amorphous InGaZnO4 (cooled at 270 K/ps); r²SCAN (remark: a learned potential made the glass); mean In-O bond length 2.177 Å; mean Ga-O bond length 1.888 Å; mean Zn-O bond length 2.009 Å; mean coordination number of In 5.46; mean coordination number of Ga 4.31; mean coordination number of Zn 4.17
gas-phase dissociation GeHEt2⁻ → GeEt2 + H⁻; ωB97M-V//ωB97X-D3(BJ) (remark: not checked against measurements); dissociation energy at 0 K 2.85 eV
ZnO (P63mc) with Si on 6.25% of the Zn sites (2.6×10²¹ cm⁻³), periodic array of neutral dopants, at the undoped r2SCAN lattice, no spin-orbit coupling; HSE06 on r2SCAN geometries (remark: not checked against measurements; the Fermi level is uncertain); Fermi level above the conduction band edge 2.497 eV
Zr4Al3 in P6/mmm, Zr monovacancy (VZr), the 2d Zr site; PBEsol + dilute-defect thermodynamics (remark: not checked against measurements); effective formation energy at low temperature (stoichiometric crystal) 3.61 eV